1. (Nd, Ta) co-doped anatase TiO2 (1 Nd_Ti + 1 Ta_Ti in 8 f.u.), most stable configuration found, fully relaxed cell, P1 symmetry, ideal anatase axes with a ≤ b: LDA (remark: the same calculation in r2SCAN+rVV10 missed its lab check; the cell is polar, so this may be a frozen ferroelectric's response) relative contribution of the soft mode to the lattice dielectric constant along a 0.17, fraction of the c-axis ionic permittivity due to the soft mode 0.12